Simulation summary

Q: What does r²SCAN+U give for PbFe$_2$O$_4$ (Ama2, #40)?
A: The shear modulus is 24 GPa and the elastic modulus (E) is 64 GPa.

Task: estimate the r²SCAN+rVV10 result for SbSiTe3 (R-3).
Answer: shear modulus 14 GPa and elastic modulus (E) 35 GPa

Task: estimate the r2SCAN result for Ir$_2$Pd$_4$Ge (P4/mmm, #123).
Answer: shear modulus 77 GPa and elastic modulus (E) 206 GPa

Q: What does r2SCAN give for MoTcSi (Pnma)?
A: The shear modulus is 80 GPa and the elastic modulus (E) is 217 GPa.